Simulation summary

1. α-cristobalite SiO2(101) surface with 4.9 single silanol groups per nm², gain peak (mostly the O-H stretch of hydrogen-bonded OH bonded to Si) in the infrared difference spectrum (after less before, reacting groups only, field normal to the surface, 20 cm-1 line width) of the step O-H* + SiMe3(NEt2) → O-SiMe2(NEt2)* + CH4, lateral cell size 1.6 nm²: r2SCAN+rVV10 (remark: not checked against measurements; the product may have lower forms) increase in infrared intensity per cell (equivalent single line of the same height) 1100 km/mol